Computed values

Within HSE06 on r2SCAN geometries, interstitial B at the Si core of the vacancy-type Frank partial dislocation in carborundum (P6_3mc) (4H polytype, Burgers vector 1/4[0001], line along ⟨11-20⟩, fault plane (0001), lowest core structure found, one defect per 12.3 Å of line) (remark: not checked against measurements) is found to have a most stable charge state (at the core, Fermi level at mid-gap) of 1 e, a most stable charge state (in the bulk, Fermi level at mid-gap) of 1 e, a transition level above the bulk valence band (+2/+1, at the core) of 0.69 eV, a transition level above the bulk valence band (+1/0, at the core) of 1.93 eV, a transition level above the bulk valence band (0/-2, at the core) of 1.96 eV and a transition level above the bulk valence band (+3/+2, in the bulk) of 1.02 eV.

an added Na atom in a-Sc2O3 (Fermi level at mid-gap) was studied in PBEsol on r2SCAN geometries (remark: not checked against measurements; a learned potential made the glass), where its most stable charge state equals 1 e.

Within HSE06 on r2SCAN geometries, interstitial H at the As core of the perfect 60° dislocation in GaAs (F-43m) (Burgers vector 1/2⟨110⟩, line along ⟨110⟩, glide plane (111), core structure: glide set, with a 5/7 ring and a single period, one defect per 16.0 Å of line) (remark: not checked against measurements) is found to have a most stable charge state (at the core, Fermi level at mid-gap) of 1 e, a most stable charge state (in the bulk, Fermi level at mid-gap) of 1 e and a transition level above the bulk valence band (+1/-1, in the bulk) of 0.92 eV.

Within HSE06 on r2SCAN geometries, an extra Ta atom in amorphous SiO2 (Fermi level at mid-gap) (remark: not checked against measurements; a learned potential made the glass) is found to have a most stable charge state of 1 e.

Within HSE06 on r2SCAN geometries, an extra strontium atom in sp² amorphous BN (Fermi level at mid-gap) (remark: not checked against measurements; the glass is a bond-switching model) is found to have a most stable charge state of 2 e.

Within HSE06 on r2SCAN geometries, substitutional Ru on the Si site at the 30° Shockley partial dislocation in elemental silicon (Fd-3m) (Burgers vector 1/6⟨112⟩, line along ⟨110⟩, glide plane (111), core structure: glide set, with its core atoms paired along the line, one defect per 15.4 Å of line) (remark: not checked against measurements) is found to have a most stable charge state (at the core, Fermi level at mid-gap) of 0.00 e, a most stable charge state (in the bulk, Fermi level at mid-gap) of 0.00 e, a transition level above the bulk valence band (0/-1, at the core) of 0.81 eV and a transition level above the bulk valence band (-1/-2, at the core) of 1.05 eV.

The In vacancy at the In core of the perfect 60° dislocation in InP (F-43m) (Burgers vector 1/2⟨110⟩, line along ⟨110⟩, glide plane (111), core structure: glide set, with a 5/7 ring and a single period, one defect per 16.7 Å of line) was studied in HSE06 on r2SCAN geometries (remark: not checked against measurements; a neighbour fills the vacancy at the core or in the bulk), where its most stable charge state (at the core, Fermi level at mid-gap) equals -1 e, its most stable charge state (in the bulk, Fermi level at mid-gap) equals 1 e, its transition level above the bulk valence band (+3/+1, in the bulk) equals 0.39 eV and its transition level above the bulk valence band (+1/-3, in the bulk) equals 1.08 eV.

Within HSE06 on r2SCAN geometries, an added Ru atom in a-ZrSiO4 (Fermi level at mid-gap) (remark: not checked against measurements; a learned potential made the glass) is found to have a most stable charge state of 2 e.